[DFT (PBEsol)] Hf2ZrWC4 in C2/m, (010) surface, 8.0 Å film: surface energy per unit area = 3.31 J/m^2
[DFT (PBEsol)] tantalum niobium carbide (TaNbC₂) in P6̄m2, (112̄0) surface plane, 5.5 Å film: surface energy per unit area = 2.30 J/m^2
[DFT-LDA] magnesium aluminum boride (MgAlB₄) in Immm, (100) surface plane, 9.1 Å film (remark: doubtful: it includes the strain energy of another functional's geometry): surface energy per unit area = 2.86 J/m^2
[DFT (PBEsol)] (110) HfTiGe₂Si₂ surface in F222, 4.3 Å film: surface energy per unit area = 1.49 J/m^2